Calculated properties

| formula | case | method | IAO charge on Pd [e] | intrinsic atomic orbital (IAO) partial charge of the Br ligand [e] | mean IAO partial charge on the H₂O ligands [e] | most positive H atomic charge (IAO) [e] |
|---|---|---|---|---|---|---|
| [PdBr(H₂O)₃]⁺ in aqueous solution | square-planar configuration, multiplicity 1 | ωB97M-V/SMD//B3LYP-D4 with no outer waters | 0.92 | -0.51 | 0.20 | 0.454 |